First-principles data

r2SCAN predicts that an As-on-O substitution in tetragonal rutile tin(IV) oxide (charge +3, As relaxed off the site, like an interstitial beside a vacancy) has a smallest eigenvalue of the on-site force-constant matrix of As of 18.5 eV/Å², an on-site force constant of As along the intermediate principal axis of 20.4 eV/Å² and an on-site spring constant k_max of arsenic in the direction of greatest stiffness of 21.4 eV/Å².
PBEsol gives an As-on-O substitution in monoclinic hafnium(IV) oxide [P21/c] (threefold O site, charge +1, As relaxed off the site, like an interstitial beside a vacancy) a smallest eigenvalue of the on-site force-constant matrix of As of 8.3 eV/Å², an on-site force constant of As along the intermediate principal axis of 11.2 eV/Å² and an on-site spring constant k_max of arsenic in the direction of greatest stiffness of 24.6 eV/Å².